{"compound": "In1 Lu1 O1 Se2", "space_group": "P4/nmm, No. 129", "system": "on the lattice of LaInOSe2", "method": "GGA-PBEsol", "calculated smallest direct gap [eV]": 0.644}
{"compound": "Hg1 Mg1 Se2", "space_group": "P21/m, No. 11", "method": "evGW0@r2SCAN", "calculated smallest direct gap [eV]": 1.605}
{"compound": "Ba4 P1 Si1", "space_group": "P4/mmm, No. 123", "method": "HSE", "volume [Å³/atom]": 40.1}
{"compound": "Al2 In1 N3", "space_group": "P3m1, No. 156", "system": "at 4.5 GPa", "method": "GGA-PBEsol", "remark": "without LO-TO splitting", "highest zone-center phonon [cm-1]": 804}
{"compound": "Bi1 Ge1 Sb1 Se4", "space_group": "R3m, No. 160", "method": "HSE", "remark": "doubtful: it includes the strain energy of another functional's geometry", "formation energy [eV/atom]": -0.24}
{"compound": "Hf1 Ni2 Si3", "space_group": "P-4m2, No. 115", "method": "SevenNet-l3i5 (machine-learned potential)", "elastic constant C44 [GPa]": 31.13, "Poisson's ratio (Hill average)": 0.399, "longitudinal speed of sound in a polycrystal [km/s]": 5.356, "transverse speed of sound in a polycrystal [km/s]": 2.198, "elastic Debye temperature [K]": 301.2}
{"compound": "CsPdO6Br", "space_group": "P312", "method": "r2SCAN+D3(BJ)-ATM", "calculated band gap [eV]": 1.91}
{"compound": "Ga1 In1 N6 Sc4", "space_group": "P3m1, No. 156", "method": "GGA-PBEsol", "elastic constant C13 [GPa]": 99.74, "elastic constant C33 [GPa]": 419.6, "elastic constant C44 [GPa]": 120.1, "Poisson's ratio (Hill average)": 0.237, "longitudinal speed of sound in a polycrystal [km/s]": 8.302, "transverse speed of sound in a polycrystal [km/s]": 4.875}
{"compound": "In1 O2 Sb1", "space_group": "R-3m, No. 166", "method": "LDA", "density of states within about 0.2 eV of the Fermi level [states/eV per atom]": 0.152, "mean Fermi velocity [10⁵ m/s]": 12.44}
{"compound": "Al1 Cu2 Nb1", "space_group": "P4mm, No. 99", "method": "GGA-PBEsol", "resistivity times mean free path, ρλ (mean over directions) [10⁻¹⁶ Ω m²]": 12.37, "resistivity times mean free path, ρλ (in the basal plane) [10⁻¹⁶ Ω m²]": 11.22, "resistivity times mean free path, ρλ (along c) [10⁻¹⁶ Ω m²]": 15.52, "Poisson's ratio (Hill average)": 0.313, "longitudinal speed of sound in a polycrystal [km/s]": 5.792, "transverse speed of sound in a polycrystal [km/s]": 3.024}
{"compound": "Cl4 Cs1 K2 Li1", "space_group": "Cmmm, No. 65", "method": "rev-vdW-DF2", "elastic Debye temperature [K]": 206.7}
{"compound": "Ge1 Ru6 Si2", "space_group": "P-6, No. 174", "method": "GGA-PBEsol", "lowest optical phonon at the zone centre (negative if imaginary) [cm⁻¹]": 96.20, "resistivity from phonons at 300 K (in the basal plane) [μΩ cm]": 173.4, "resistivity from phonons at 300 K (along c) [μΩ cm]": 64.77, "electron-phonon coupling constant λ": 0.530, "electrons' mean free path at 300 K [nm]": 2.102}
{"compound": "Al4 As4 Ga1 Sb1", "space_group": "Imm2, No. 44", "method": "GGA-PBEsol", "remark": "without LO-TO splitting", "highest zone-center phonon [cm-1]": 372}
{"compound": "Cs2 O2 S2 W1", "space_group": "C2/c, No. 15", "method": "SevenNet-l3i5 (machine-learned potential)", "volume [Å³/atom]": 33.5}
{"compound": "Ta4Pt", "space_group": "C2/m", "method": "PET-OMat-S (machine-learned potential)", "volume [Å³/atom]": 17.6}
{"compound": "Pt1 Ru2", "space_group": "P-62m, No. 189", "system": "on the lattice of Ru2Ni", "method": "HISS", "density of states within about 0.2 eV of the Fermi level [states/eV per atom]": 0.810}